Simulation summary

r²SCAN run on Al₂PNbO₈ in Cmmm finished: E_form = -2.72 eV/atom
r²SCAN run on HfCu in P4/nmm (remark: without LO-TO splitting) finished: highest-frequency Γ mode without LO–TO splitting = 177 cm-1
vdW-DF run on BaAu₂BP in I4mm (remark: doubtful: it relaxed to a cell whose proportions differ from the given one's by over 8%) finished: atomic volume = 23.9 Å³ per atom
r²SCAN run on ScBiSe₃ in P2₁/m finished: lowest q = 0 optical phonon frequency ν_opt (minus sign if imaginary) = 35.88 cm-1
HSE run on CsK2Sb in Fm-3m, -2% biaxial strain in the (001) plane finished: calculated bandgap energy = 1.65 eV; vs measured: CsK2Sb (cubic, Fm-3m): band gap 1.0 eV (p-type photocathode)
EAM (force field) run on Co₃Pt₃Ni₂ in Fmmm (remark: doubtful: the cell and its end members may not have kept one structure) finished: E_mix (ref. Co₃Ni and Pt₃Ni, both Pm3̄m) = -96.08 meV/atom
PBEsol+D3(BJ) run on zinc-blende beryllium selenide in F4̄3m finished: calculated direct gap E_g,dir = 4.521 eV; vs measured: smallest direct gap 5.5 eV (zincblende, direct gap at zone centre)
GGA-PBEsol run on Pd₄Ni in I4/mmm, +2% uniaxial strain along [110] finished: magnetic moment per atom = 0.41 μ_B/atom